First-principles data

ωB97M-V//ωB97X-D3(BJ) gives the gas-phase ion-pair formation e⁻ + MgCl(SH) → Mg(SH)⁺ + Cl⁻ + e⁻ (remark: not checked against measurements) an Eth (thermochemical, 0 K) of 8.43 eV.
r2SCAN+rVV10//rev-vdW-DF2 predicts that Ru1 Zn3 [I4/mmm] (remark: not checked against measurements) has a formation enthalpy at 298 K including harmonic vibrational contributions of -0.176 eV atom⁻¹.